Q: What does B3LYP-D4/C-PCM with 12 explicit outer waters give for [Pt(CH₃N₅)(OH)₄(H₂O)] in water (octahedral, singlet, ligand bound by 1 ring N, protonated at ring N; ligand, in any protonation state: 5-aminotetrazolate)?
A: The average Pt–N bond distance to the ligand ring is 2.041 Å, the average Pt–OH bond length is 2.012 Å, the d_avg(Pt–OH₂) is 2.078 Å, the count of donated hydrogen bonds to outer-sphere water is 7 and the nHB accepted from outer-shell waters is 7.